short-circuited TiN(111)/HfO2(001)/TiN(111) capacitor with a polar Pca2_1 film and Ti-terminated electrodes, 8 cation planes thick, rock-salt TiN strained to fit the film, abrupt single-domain model, polarization counted from cubic fluorite, with 1 O added for each outermost cation at its top interface, polarized toward the top interface
functional: r²SCAN+rVV10
remark: not checked against measurements
out-of-plane zero-field polarization of the structure in the film's middle (counted from cubic fluorite): 52.3 μC/cm²
electric displacement field in the film's middle: 51.6 μC/cm²
out-of-plane strain in the film's middle (relative to the bulk at the same in-plane lattice): -0.1 %
mean out-of-plane polar cation-anion offset in the bulk: 0.29 Å

one Cl atom replacing one O atom in a-InGaZnO4 at a reduced density of 4.75 g/cm³, O site with Zn–O = 2.06 Å and In–O = 2.07, 2.09 Å before defect formation
functional: r2SCAN
remark: a learned potential made the glass; not checked against measurements; one site in one model; includes a lasting rearrangement of the glass
Fermi level, counted upwards from the conduction band minimum, at which the ion takes two electrons and parts into a neutral O vacancy and a distant ion (charge +1): -0.18 eV

Cl adatom on the mixed Co/Si-terminated CoSi(100) surface with 1.9 Cp per nm² preadsorbed, slab cell with a surface area of 1.56 nm²
functional: RPBE//rev-vdW-DF2
remark: the same calculation in rev-vdW-DF2 missed its lab check on clean surfaces
adsorption energy (negative if bound): -2.98 eV

polar orthorhombic Pca21 phase of Hf0.5Zr0.5O2 with sulfur on 1.56% of the anion sites, unstressed, disorder represented by a single Hf16Zr16O63S quasirandom cell
functional: HSE06
mean static permittivity (at fixed strain): 23.3
static permittivity along the long axis a (at fixed strain): 20.3
static permittivity along b (at fixed strain): 25.2
static permittivity along the polar axis c (at fixed strain): 24.3

β-Ga2O3 (C2/m), C on O's site next to Sn on Ga's site, charge -1, on the O site with 4 Ga at 1.87 to 2.07 Å and the Ga site with 6 O at 1.94 to 2.07 Å, atom: Sn with 1 C at 2.06 Å and 5 O at 2.06 to 2.21 Å, part of the defect
functional: PBEsol ΔSCF on r²SCAN geometries
remark: such values missed their lab check, which had only other elements
core-level Sn 3d binding-energy shift (relative to Sn on Ga's site at charge +1): -1.64 eV

HfZrO4 (Pc), tungsten dopant on a hafnium site adjacent to an yttrium dopant on a hafnium site, polar orthorhombic phase, Hf and Zr in alternate (001) planes, charge 0, spin 1/2, about C1 symmetry, nucleus: Hf with 7 O at 2.08 to 2.22 Å, 3.75 Å from the atom with the most spin
functional: HSE06
remark: hardly checked against measurements for such a metal; the isotropic part lacks core polarization
principal ¹⁷⁷Hf hyperfine value (smallest in size): 1.32 MHz
principal ¹⁷⁷Hf hyperfine value (middle in size): 1.43 MHz
principal ¹⁷⁷Hf hyperfine value (largest in size): 2.12 MHz

rhombohedral LaAlO3 (R-3c), Rh on Al's site
functional: r2SCAN
remark: this charge state isn't settled
distance from the Rh atom to its nearest neighbour, O (charge +2): 1.92 Å
displacement of the Rh atom from the lattice site (charge +2): 0.00 Å
distance from the Rh atom to its nearest neighbour, O (charge +1): 1.96 Å
displacement of the Rh atom from the lattice site (charge +1): 0.00 Å
distance from the Rh atom to its nearest neighbour, O (charge 0): 2.01 Å
displacement of the Rh atom from the lattice site (charge 0): 0.00 Å

clean GaN(10-10), ordered monolayer of the phosphonic acid C12H27O3P (R-PO(OH)2 → RPO3H* + H*, R = dodecyl, H* on a surface anion)
functional: rev-vdW-DF2
remark: not checked against measurements; a small difference, which magnifies errors; at one density or more, protons moved, so the layer isn't quite the equation's product
reaction energy per added molecule (on going from 2.43 to 3.04 per nm², negative if favourable): -6.3 eV
reaction energy per added molecule (on going from 3.04 to 4.06 per nm², negative if favourable): -2.7 eV

monoclinic ZrO2 (P21/c), carbon dopant on an oxygen site adjacent to a magnesium dopant on a zirconium site, charge 0, spin 1, on the O site with 3 Zr at a mean 2.09 Å, about C1 symmetry, nucleus: O with 4 Zr at 2.11 to 2.32 Å, 2.61 Å from the atom with the most spin
functional: HSE06
net p spin on the atom (in its PAW sphere): 0.026 electrons

dissociation of adsorbed CH3CH2CH2CH2 into adsorbed CH3CH2CH2CH and H on Ir(100)
functional: r²SCAN+rVV10//rev-vdW-DF2
remark: not checked against measurements
reaction energy (each species adsorbed separately): -0.51 eV

Ti2AlC (P63/mmc), P migration by the interstitial mechanism, in the fastest direction, within the (001) plane
functional: r²SCAN+rVV10 + harmonic transition-state theory on rescaled r²SCAN geometries and vibrations
remark: not checked against measurements; most of the impurity would be trapped at vacancies, so a measured diffusivity would be lower
log10 of the diffusivity in m²/s (100 °C): -12.1
log10 of the diffusivity in m²/s (400 °C): -9.5
log10 of the diffusivity in m²/s (800 °C): -8.2
activation energy of diffusion (Arrhenius slope at 400 °C): 0.44 eV
log10 of the diffusion prefactor D0 in m²/s (400 °C): -6.2

amorphous SiO2 with 1.4 free OH per nm², etch step (*O)Si(OH)3 + H2O(g) → *OH + Si(OH)4(g) (H2O breaking the last Si-O back bond; once the site has reacted with 2 H2O), at the Si that starts bonded to O at 1.61, O at 1.63, O at 1.63 and O at 1.63 Å, whose 1.63 Å bond breaks, 1.45 nm² cell
functional: HSE06-D3(BJ)//r²SCAN+rVV10
remark: one patch of a glass that a learned potential made; one site of one small amorphous model; the reference surface relaxed to a lower form; the surface is metastable, as it has a lower form
lowest unoccupied level of the slab (after the step, with any gaseous product gone, relative to vacuum): -1.59 eV

HCOOH on PF3/Rh(111) at a precoverage of 3.0 PF3/nm², slab cell with a surface area of 1.01 nm²
functional: rev-vdW-DF2
net Bader charge on the adsorbate: 0.01 e
work function change on adsorption: -0.47 eV
highest harmonic wavenumber of the adsorbate: 3017 cm-1

hydroxylated hexagonal La2O3(0001), with 10.0 OH per nm², reaction O-H* + O-AlMe2* → (O)2AlMe* + CH4 (later ligand exchange; following O-H* + AlMe3 → O-AlMe2* + CH4; the grafted Al is bonded to one O and one OH of the surface), 1.20 nm² cell
functional: RPBE//r²SCAN+rVV10
remark: not checked against measurements; may be largely strain; other bonds change too
reaction energy (to the separated products): -0.58 eV
reaction energy (to the adsorbed products, before desorption): -0.32 eV
desorption energy of the gaseous product: -0.26 eV

amorphous oxide of Ga and Zn in the atomic ratio 2:1, O atom (bonded to 3 Ga at 1.82 to 1.96 Å), undefected host, quenched structure no. 3
functional: r2SCAN
remark: such values missed their lab check; a learned potential made the glass
quadrupole coupling C_Q of ¹⁷O: 3.56 MHz
field-gradient asymmetry η: 0.18

cubic NiAl (Pm-3m), defect formed when C substituted on the Al site rearranges
functional: RPBE
remark: not checked against measurements; a host atom left its site as it relaxed
formation energy relative to that of C's most stable site (extreme Ni-rich limit, where a native defect costs no energy): 0.00 eV
formation energy relative to that of C's most stable site (extreme Al-rich limit, where a native defect costs no energy): 1.05 eV
formation energy relative to that of C's most stable site (chemical potentials midway between their two extremes): 0.28 eV

cubic In2O3, aluminum dopant on an indium site adjacent to a nitrogen dopant on an oxygen site, charge 0, C1 symmetry, local vibrational mode: the highest of 3
functional: HSE06 at r²SCAN's lattice
remark: its lab check passed, but had no case like this; may lie within the host's longitudinal optical band
harmonic wavenumber: 639 cm-1

hydroxylated α-Al2O3(0001), with 15.3 bridging OH per nm², Zr atom (bonded to 4 O, and to 3 O of the surface) of intact adsorbed Zr(OMe)4, coverage 0.73 per nm²
functional: HSE06 ΔSCF on r²SCAN+rVV10 geometries
remark: not checked against measurements; less sure for a transition metal in a compound
core-level Zr 3d5/2 binding-energy shift (relative to Zr bonded to 4 O in gaseous Zr(OMe)4): -1.43 eV

model 4 of a normal C-C bond with 2 extra H atoms near the SiO2/polar 4H-SiC interface, 4H-SiC(0001) Si-face/SiO2, interface no. 1, 1.1 Å on the semiconductor side
functional: TASK
remark: one site in one model; one charge is only metastable; the passivant doesn't stay bonded at the defect; its depth differs with its charge; the same calculation in HSE06 missed its lab check
transition level above valence band of 4H-SiC (+2/0): -0.08 eV

amorphous oxide of Ga and Zn in the atomic ratio 5:1, Ga atom (bonded to 4 O; 3.90 Å from the defect) at an O vacancy (charge 0; the missing O was bonded to 3 Ga; nearest metals Ga at 1.3 Å, Ga at 1.4 Å, Ga at 3.0 Å, Ga at 3.2 Å and Ga at 3.5 Å)
functional: r2SCAN
remark: not checked against measurements; a learned potential made the glass; includes a lasting rearrangement of the glass; with the core hole its sign may differ
initial-state Ga 1s binding-energy shift (relative to its element's mean in the defect-free film): 0.06 eV
initial-state Ga 1s binding-energy shift (relative to the same atom without the defect): -0.01 eV

GaS multilayer of 4 layers with stacking sequence AbbA, CaaC, AccA, CaaC, stacking listed bottom to top, anions in uppercase
functional: optB86b-vdW
remark: not checked against measurements
lattice constant (fixed at the lone layer's): 3.592 Å
electrostatic potential step (vacuum above minus below): 14.3 mV
out-of-plane 2D polarization (positive upward): 0.127 pC/m

rutile GeO2 (P42/mnm) containing 2.2×10²¹ cm⁻³ substitutional F on O sites (3.12% site fraction), regularly spaced neutral dopants, constrained to the pristine r2SCAN cell, no SO coupling
functional: TASK on r²SCAN geometries
remark: the same calculation in HSE06 missed its lab check
calculated change in the band gap (undoped host with as many electrons in jellium): -0.020 eV
rise of the absorption edge (undoped host with as many electrons in jellium): 1.791 eV
optical effective mass (undoped host with as many electrons in jellium): 0.559 m_e
unscreened plasma energy (undoped host with as many electrons in jellium): 2.35 eV

rutile TiO2 (P42/mnm), Ga on Ti's site next to interstitial H, charge -1, spin 1/2, about C1 symmetry, nucleus: O with 3 Ti at 1.87 to 2.04 Å, 2.04 Å from the atom with the most spin
functional: HSE06
isotropic ¹⁷O hyperfine coupling a: 5.71 MHz
axial ¹⁷O hyperfine coupling b (A∥ = a + 2b): -2.62 MHz
net spin on the atom (in its Voronoi cell): 0.015 electrons
net s spin on the atom (in its PAW sphere): -0.001 electrons
net p spin on the atom (in its PAW sphere): -0.007 electrons

homogeneous gas-phase protolytic reaction between TiH(CH3)Cl2 and H2 producing TiH2(CH3)Cl and HCl
functional: collision-limit rate theory on CCSD(T)//ωB97X-D3(BJ)
remark: the same calculation in ωB97M-V missed its lab check on rates; no saddle was found, and the real rate may be far lower
log10 of an upper bound on the rate constant in cm³ molecule⁻¹ s⁻¹ (100 °C, high-pressure limit): -36.0
log10 of an upper bound on the rate constant in cm³ molecule⁻¹ s⁻¹ (200 °C, high-pressure limit): -30.0
log10 of an upper bound on the rate constant in cm³ molecule⁻¹ s⁻¹ (300 °C, high-pressure limit): -26.1
log10 of an upper bound on the rate constant in cm³ molecule⁻¹ s⁻¹ (400 °C, high-pressure limit): -23.4